According to HSE06, LaBiAl2O6 (Imm2) (remark: without LO-TO splitting) has a maximum zone-center phonon frequency (no LO-TO splitting) of 772 cm⁻¹. According to PET-OMAD-S (machine-learned potential), Al₃BP₂As₂ (Pmm2) (remark: without LO-TO splitting) has a maximum zone-center phonon frequency (no LO-TO splitting) of 597 cm⁻¹. According to HSE06, KRb3Pd2H4 (Amm2) (-2.4% uniaxial strain along [010]) (remark: without LO-TO splitting) has a maximum zone-center phonon frequency (no LO-TO splitting) of 1637 cm⁻¹. At the r²SCAN level, BaCrF6 (R-3m) (-1% biaxial strain in the (0001) plane) (remark: without LO-TO splitting) shows a maximum zone-center phonon frequency (no LO-TO splitting) of 625 cm⁻¹. According to PET-OMat-S (machine-learned potential), V₂Ti₂CN (Pm) (remark: without LO-TO splitting) has a maximum zone-center phonon frequency (no LO-TO splitting) of 687 cm⁻¹. According to r²SCAN, RuRhGa₂ (P4/mmm) (remark: without LO-TO splitting) has a maximum zone-center phonon frequency (no LO-TO splitting) of 262 cm⁻¹. According to PBEsol, ZrNbC₂ (R3m) (remark: without LO-TO splitting) has a maximum zone-center phonon frequency (no LO-TO splitting) of 668 cm⁻¹. At the PBEsol level, HgSc₂SeTe₃ (P1) (remark: without LO-TO splitting) shows a maximum zone-center phonon frequency (no LO-TO splitting) of 274 cm⁻¹. According to PBEsol, Nb2MoAu (Fm-3m) (remark: without LO-TO splitting) has a maximum zone-center phonon frequency (no LO-TO splitting) of 202 cm⁻¹. According to PBEsol, NbMoPtAl₅ (Pmm2) (remark: without LO-TO splitting) has a maximum zone-center phonon frequency (no LO-TO splitting) of 384 cm⁻¹. According to r²SCAN, Ti₃Cu (Pm3̄n) (remark: without LO-TO splitting) has a maximum zone-center phonon frequency (no LO-TO splitting) of 300 cm⁻¹. According to r²SCAN, Ag2SiSe3 (P21/c) (remark: without LO-TO splitting) has a maximum zone-center phonon frequency (no LO-TO splitting) of 461 cm⁻¹.